Computed values

## AlGeO$_{3}$ (No. 162)
derived from a search for surface states (r²SCAN) results
share of the crystal's semilocal gap that the face keeps: 0.00 %

## tetragonal yttrium pyrogermanate
derived from a search for surface states (r²SCAN) results
share of the crystal's semilocal gap that the face keeps: 89 %

## pyrochlore lutetium stannate
derived from a search for surface states (r²SCAN) results
remark: may differ on a face or cut of like energy; a learned potential puts a cut that couldn't be used 0.33 J/m² lower
share of the crystal's semilocal gap that the face keeps: 18 %

## CuGaTeS (No. 9)
derived from a search for surface states (r²SCAN) results
remark: may differ on a face or cut of like energy
share of the crystal's semilocal gap that the face keeps: 100 %

## barium ditelluride (No. 140)
derived from a search for surface states (r²SCAN+rVV10) results
remark: may differ on a face or cut of like energy
share of the crystal's semilocal gap that the face keeps: 97 %

## Ba$_{3}$Ti$_{2}$O$_{7}$ (No. 139)
derived from a search for surface states (r²SCAN) results
share of the crystal's semilocal gap that the face keeps: 98 %